Simulation summary

PBEsol on HSE06 geometries run on 3C-SiC (F-43m), Ag on Si's site, 3C polytype, charge -2, spin 1/2, about C3v symmetry, nucleus: Ag with 4 C at 2.15 to 2.16 Å, part of the defect, 2.16 Å from the atom with the most spin (remark: a mean over unlike nuclei or directions) finished: net spin on the atom (in its Voronoi cell) = 0.170 electrons
r2SCAN on HSE06 geometries run on monoclinic zirconia, Ta-for-Zr substitution paired with a Sr-for-Zr substitution, charge -2, spin 1/2, about C1 symmetry, nucleus: O with 1 Zr at 1.99 Å, 1 Ta at 2.00 Å and 1 Sr at 2.44 Å, 2.0 Å from the atom with the most spin finished: net spin on the atom (in its Voronoi cell) = 0.030 electrons
HSE06 run on HfZrO4 (Pc), Si on Hf's site next to Si on Hf's site, polar orthorhombic phase, Hf and Zr in alternate (001) planes, charge -1, spin 1/2, about C1 symmetry, nucleus: Hf with 7 O at 2.04 to 2.33 Å, 3.53 Å from the atom with the most spin (remark: this charge is never the stable one) finished: net spin on the atom (in its Voronoi cell) = 0.007 electrons, net d spin on the atom (in its PAW sphere) = 0.007 electrons
HSE06 run on polar orthorhombic hafnium oxide (Pca21, no. 29), Zr-for-Hf substitution paired with an Y-for-Hf substitution, charge 0, spin 1/2, about C1 symmetry, nucleus: Zr with 7 O at 2.04 to 2.25 Å, part of the defect, 4.38 Å from the atom with the most spin (remark: the electron may be partly the host's own) finished: net spin on the atom (in its Voronoi cell) = 0.000 electrons
PBEsol on HSE06 geometries run on silicon (Si), Fe interstitial paired with Au on a lattice site, charge +1, spin 1, about Cs symmetry, nucleus: Si with 4 Si at 2.35 to 2.36 Å, 4.94 Å from the atom with the most spin (remark: another electronic state than HSE06's; may be spin-contaminated) finished: net spin on the atom (in its Voronoi cell) = -0.005 electrons
r2SCAN on HSE06 geometries run on diamond (carbon), Au on a lattice site, charge -2, spin 1/2, about Cs symmetry, nucleus: Au with 7 C at 1.91 to 2.53 Å, part of the defect, 1.92 Å from the atom with the most spin finished: net spin on the atom (in its Voronoi cell) = 0.244 electrons
PBEsol on HSE06 geometries run on zircon-type hafnium silicate, P-for-Si substitution paired with a P-for-Si substitution, charge -1, spin 1/2, about C1 symmetry, nucleus: P with 3 O at 1.55 to 1.58 Å and 1 P at 2.23 Å, part of the defect, 2.23 Å from the atom with the most spin (remark: this charge is never the stable one) finished: net spin on the atom (in its Voronoi cell) = 0.069 electrons
PBEsol on HSE06 geometries run on α-quartz silica, Zr-for-Si substitution paired with a Sn-for-Si substitution, charge +1, spin 1/2, about C1 symmetry, nucleus: Sn with 4 O at 1.90 to 2.01 Å, part of the defect, 2.01 Å from the atom with the most spin finished: net spin on the atom (in its Voronoi cell) = -0.008 electrons
DD-PBE0 on HSE06 geometries run on tetragonal SrTiO3 (I4/mcm), Pd on Ti's site, charge -2, spin 1, about Ci symmetry, nucleus: Ti with 6 O at 1.80 to 2.02 Å, 3.9 Å from the atom with the most spin, mean of 4 alike (remark: some of the distortion may be the host's own) finished: net spin on the atom (in its Voronoi cell) = 0.025 electrons
DD-PBE0 on HSE06 geometries run on zinc-blende GaP (F-43m), Mg on Ga's site next to interstitial H, charge -1, spin 1/2, about Cs symmetry, nucleus: P with 4 Ga at 2.35 to 2.37 Å, 2.37 Å from the atom with the most spin (remark: this charge is never the stable one) finished: net spin on the atom (in its Voronoi cell) = 0.065 electrons
PBEsol on HSE06 geometries run on rutile (titanium dioxide), Ru-for-Ti substitution, charge 0, spin 1, about D2h symmetry, nucleus: Ti with 6 O at 1.91 to 1.99 Å, 2.93 Å from the atom with the most spin, mean of 2 alike finished: net spin on the atom (in its Voronoi cell) = -0.002 electrons
DD-PBE0 on HSE06 geometries run on α-alumina (R-3c, no. 167), Co-for-Al substitution, charge +1, spin 1/2, about C3 symmetry, nucleus: Al with 6 O at 1.84 to 1.98 Å, 2.8 Å from the atom with the most spin, mean of 3 alike finished: net spin on the atom (in its Voronoi cell) = 0.001 electrons
DD-PBE0 on HSE06 geometries run on germanium (Ge), Co on a lattice site, at the measured lattice, charge 0, spin 1/2, about C3v symmetry, nucleus: Ge with 1 Co at 2.38 Å and 3 Ge at 2.44 to 2.47 Å, 2.38 Å from the atom with the most spin, mean of 3 alike (remark: may be spin-contaminated) finished: net spin on the atom (in its Voronoi cell) = -0.047 electrons
r2SCAN on HSE06 geometries run on cubic indium oxide, Os-for-In substitution, charge +1, spin 1, on the In site with 6 O at a mean 2.18 Å, about Ci symmetry, nucleus: Os with 6 O at 1.99 to 2.05 Å, part of the defect and with the most spin finished: net spin on the atom (in its Voronoi cell) = 1.488 electrons
PBEsol on HSE06 geometries run on hexagonal lanthanum oxide, vacant O site paired with an Al-for-La substitution, charge -2, spin 1, on the O site with 4 La at a mean 2.39 Å, about C1 symmetry, nucleus: La with 6 O at 2.35 to 2.84 Å, 3.83 Å from the atom with the most spin (remark: the ground state is unsure; probably depends on the cell's size) finished: net spin on the atom (in its Voronoi cell) = 0.129 electrons
PBEsol on HSE06 geometries run on gallium nitride (GaN), P-for-N substitution paired with a Cd-for-Ga substitution, charge 0, spin 1/2, about Cs symmetry, nucleus: Cd with 3 N at 2.12 to 2.13 Å and 1 P at 2.42 Å, part of the defect, 2.42 Å from the atom with the most spin finished: net spin on the atom (in its Voronoi cell) = 0.092 electrons